DFT results

- OH-terminated α-cristobalite SiO2(101) with 4.9 OH nm⁻² as single silanols, reaction Zr-O-H* + Ti(OMe)4 → Zr-O-Ti(OMe)3* + MeOH (next cycle's ligand exchange; following O-H* + ZrCl4 → O-ZrCl3* + HCl and then O-ZrCl3* + H2O → O-ZrCl2(OH)* + HCl and then O-ZrCl2(OH)* + H2O → O-ZrCl(OH)2* + HCl and then O-ZrCl(OH)2* + H2O → O-Zr(OH)3* + HCl; the grafted Zr is bonded to one O and one OH of the surface), cell area 1.63 nm²: transition-state theory on RPBE//r²SCAN+rVV10 (remark: r2SCAN+rVV10 missed its lab check on barriers) log10 surface reaction rate constant (s⁻¹, from the adsorbed state, 100 °C) 5.7, log10 surface reaction rate constant (s⁻¹, from the adsorbed state, 200 °C) 7.3, log10 surface reaction rate constant (s⁻¹, from the adsorbed state, 300 °C) 8.4, log10 surface reaction rate constant (s⁻¹, from the adsorbed state, 400 °C) 9.1